DFT results

Sn incorporated on the Ti sublattice (Sn_Ti) (next to 2 C and 4 N) in CNTi2 (P4/mmm, no. 123) (on 1 of 16 sublattice sites) was studied in DFT-r2SCAN, where its electronic DOS in a window of about ±0.4 eV centered on the Fermi energy equals 0.278 states/eV per atom. Within DFT-PBE, a (110)-oriented surface of CrO4Ta (I4_1md, no. 109) (7.0-Å-thick slab) is found to have a largest on-site spin moment of 2.999 μ_B. Within DFT (LDA), the neutral Hf vacancy (V_Hf) in C2CaHfNi2 (P-4m2, no. 115) (24-atom supercell) is found to have an average nearest-neighbor outward relaxation at the defect site of 0.023 Å and a largest host-atom relaxation distance of 0.118 Å. The neutral Al vacancy (V_Al) in Al2GeNa2Si (P4mm, no. 99) (24-atom supercell) was studied in DFT-PBE, where its electronic DOS in a window of about ±0.4 eV centered on the Fermi energy equals 0.241 states/eV per atom. The neutral Si vacancy (V_Si) in CGePbSi (R3m, no. 160) (28-atom supercell) was studied in DFT-PBE, where its largest host-atom relaxation distance equals 2.359 Å. Si incorporated on the Ga sublattice (Si_Ga) in AuGa (Pnma, no. 62) (with 25% silicon) was studied in DFT-PBE (remark: doubtful: the k-mesh, or the interpolation on it, may be too coarse), where its electronic DOS in a window of about ±0.4 eV centered on the Fermi energy equals 0.302 states/eV per atom. Within rSCAN, a (001)-oriented surface of Ag2CO3 (P2_1/m, no. 11) (14.8-Å-thick slab) is found to have an IP of 6.55 eV. The neutral Se vacancy (V_Se) (site 3 of 4) in Se4SnTi (P3m1, no. 156) (24-atom supercell, elemental reference states) was studied in DFT-PBEsol (remark: doubtful: it includes the strain energy of another functional's geometry), where its formation energy equals 1.22 eV. A neutral Ge-on-Si antisite in SiGe (C2/c) (32-atom cell) was studied in DFT-r2SCAN, where its average nearest-neighbor outward relaxation at the defect site equals 0.042 Å and its largest host-atom relaxation distance equals 0.047 Å. AlGa4In3Sb8 (R3m, no. 160) was studied in SevenNet-l3i5 (machine-learned potential), where its cell volume per atom equals 32.4 A^3/atom. The (11-20) surface of C7Si (P3m1) (4.0 Å film) was studied in non-SCC DFTB+LJ (tight binding), where its E_surf equals 2.31 J m-2. Within DFT-PBEsol, a (10-10)-oriented surface of wurtzite BP (11.0-Å-thick slab) is found to have an E_vac − E_CBM of 4.54 eV.